{"formula": "β-molybdenum monoboride", "sg": "No. 63", "case": "biaxial ε∥ = -0.5%, (010) plane", "xc": "OFR2", "computed band-gap energy [eV]": 0.0, "experiment": "unstrained MoB (β, Cmcm): band gap 0 eV (metallic, no gap)"}
{"formula": "CaCu2Ge2Y", "sg": "No. 164", "xc": "hybrid DFT (HSE06)", "computed band-gap energy [eV]": 0.0}
{"formula": "Hf2TiS6", "sg": "R-3", "xc": "HSE03", "computed band-gap energy [eV]": 1.2}
{"formula": "CuHf", "sg": "No. 51", "xc": "HSE03+SOC", "computed band-gap energy [eV]": 0.0}
{"formula": "wurtzite magnesium selenide", "xc": "evGW@r2SCAN", "computed band-gap energy [eV]": 4.4, "experiment": "MgSe (zinc blende, F-43m): band gap 4.05 eV (300 K)"}
{"formula": "AlB2N3", "sg": "P3m1", "case": "at 5 GPa", "xc": "DFT (r2SCAN)", "computed band-gap energy [eV]": 3.6}
{"formula": "AgCsH2I4", "sg": "No. 97", "xc": "DFT (LDA)", "computed band-gap energy [eV]": 0.7}
{"formula": "N2OZr2", "sg": "No. 139", "xc": "hybrid DFT (HSE06)", "computed band-gap energy [eV]": 2.7}
{"formula": "CsO2Sb", "sg": "No. 15", "xc": "DFT (PBEsol)", "computed band-gap energy [eV]": 2.4}
{"formula": "CuKO", "sg": "No. 139", "case": "biaxial ε∥ = +1.5%, (001) plane", "xc": "DD-r2SCANH", "computed band-gap energy [eV]": 4.0}
{"formula": "cubic aluminium nitride", "sg": "No. 216", "case": "under biaxial strain of +2% in the (001) plane, other dimensions fixed", "xc": "HSE03", "computed band-gap energy [eV]": 4.2, "experiment": "unstrained AlN (zinc blende, F-43m): band gap 5.34 eV (indirect)"}
{"formula": "chromic fluoride", "sg": "No. 167", "xc": "hybrid DFT (HSE06)", "computed band-gap energy [eV]": 4.4}
{"formula": "ordered Sn0.125Si0.875", "sg": "No. 115", "xc": "HSE12s", "computed band-gap energy [eV]": 0.8}
{"formula": "LiTiNO", "sg": "Pmmn", "xc": "DFT (r2SCAN)", "computed band-gap energy [eV]": 1.4}
{"formula": "AlCaLi", "sg": "No. 189", "xc": "HSEsol", "computed band-gap energy [eV]": 0.0}
{"formula": "MnO4Pt", "sg": "No. 2", "xc": "PBEsol+DMFT", "computed band-gap energy [eV]": 1.6}
{"formula": "CoO2SSi", "sg": "No. 26", "case": "external pressure of 4 GPa", "xc": "AM05+U+SOC", "computed band-gap energy [eV]": 0.0}
{"formula": "AuNiO2", "sg": "No. 194", "case": "same cell size and shape as AuRhO2", "xc": "PBEsol+SOC", "computed band-gap energy [eV]": 0.0}
{"formula": "Ag2AuF6Li3", "sg": "No. 12", "xc": "AK13", "computed band-gap energy [eV]": 2.6}
{"formula": "ordered Ge0.5Si2.5C", "sg": "No. 25", "case": "+2.4% [100] uniaxial strain", "xc": "HISS", "remark": "doubtful", "computed band-gap energy [eV]": 0.6}
{"formula": "CuNa2NbS4", "sg": "No. 121", "xc": "mBJ", "computed band-gap energy [eV]": 0.9}
{"formula": "ordered Si0.5Ge0.25Sn0.25", "sg": "No. 8", "case": "-1% [010] uniaxial strain", "xc": "r2SCAN+SOC", "remark": "doubtful: the gap is so narrow that the bands may be crossed or inverted", "computed band-gap energy [eV]": 0.1}
{"formula": "KRb3Sr4Bi2As2", "sg": "Imm2", "xc": "rev-vdW-DF2", "computed band-gap energy [eV]": 0.6}
{"formula": "Ca2Cu2Sn", "sg": "No. 65", "case": "same cell size and shape as Y2Cu2Sn", "xc": "hybrid DFT (HSE06)", "computed band-gap energy [eV]": 0.0}